Calculations on Hf<sub>2</sub>Mo [C2/m, monoclinic] with DFT (r2SCAN) yield an average of the 14 shortest interatomic distances from the Hf site of 3.154 angstrom.